Simulation summary

Crystal & Case & Method & Remark & Result \\
\hline
non-crystalline InGaZnO4 formed by cooling at 270 kelvin per picosecond & Zn atom (bonded to 5 O; 2.40 Å from the defect) at interstitial H (charge -1; as a hydroxyl; nearest metals Zn at 2.4 Å, Ga at 2.4 Å, Ga at 2.8 Å, Ga at 3.4 Å and Ga at 3.6 Å) & r2SCAN & such values missed their lab check; a learned potential made the glass; metals trap two of the electrons, and in HSE06 such forms are almost never as stable as charge +1; includes a lasting rearrangement of the glass & ⁶⁷Zn quadrupole coupling constant (C_Q) 8.0 MHz; η (EFG) 0.37 \\
amorphous In-Ga-Zn-O (In:Ga:Zn = 1:1:2) & Zn atom (bonded to 4 O; 2.96 Å from the defect) at an O vacancy holding one H (charge -1; as H on metal; the missing O was bonded to 2 In and 2 Zn; nearest metals In at 1.7 Å, Zn at 1.9 Å, Zn at 2.0 Å, Zn at 2.6 Å and Zn at 3.3 Å) & LAK on r²SCAN geometries & such values missed their lab check; a learned potential made the glass; it may ionize in a larger cell; metals trap two of the electrons, and in HSE06 such forms are almost never as stable as charge +1; includes a lasting rearrangement of the glass & ⁶⁷Zn quadrupole coupling constant (C_Q) 20.1 MHz \\
amorphous In-Ga-Zn-O (In:Ga:Zn = 1:1:4) & Zn atom (bonded to 4 O; 3.73 Å from the defect) at an O vacancy holding one H (charge -1; as H on metal; the missing O was bonded to 4 Zn; nearest metals Zn at 1.5 Å, Zn at 1.7 Å, In at 2.1 Å, Zn at 2.7 Å and Zn at 3.3 Å) & r2SCAN & such values missed their lab check; a learned potential made the glass; it may ionize in a larger cell; metals trap two of the electrons, and in HSE06 such forms are almost never as stable as charge +1 & ⁶⁷Zn quadrupole coupling constant (C_Q) -20.7 MHz; η (EFG) 0.49 \\
amorphous In-Ga-Zn-O (In:Ga:Zn = 1:3:6) & Zn atom (neighbours O at 1.85, 1.90 and 1.91 Å; nearest metal Zn at 2.97 Å; 2.32 Å from the defect) at an O vacancy (charge +2; the missing O was bonded to 1 In, 2 Ga and 1 Zn; nearest metals Zn at 2.3 Å, In at 2.6 Å, Ga at 2.8 Å, Ga at 2.9 Å and Ga at 3.1 Å) & r2SCAN & such values missed their lab check; a learned potential made the glass & ⁶⁷Zn quadrupole coupling constant (C_Q) 57.7 MHz; η (EFG) 0.14 \\